DFT results

r²SCAN+rVV10 gives a 2-atom Sb cluster on bare MgO(100) (lowest flat-lying form) (remark: the flat form isn't level) a shortest Sb-Sb distance within the cluster of 2.53 Å, a shortest distance to a surface O atom of 2.33 Å, a net Bader charge on the cluster of -0.15 e, a net Hirshfeld spin moment on the cluster of 0.0 μB and an adhesion energy against the free cluster frozen in this shape (positive if bound) of 0.75 eV.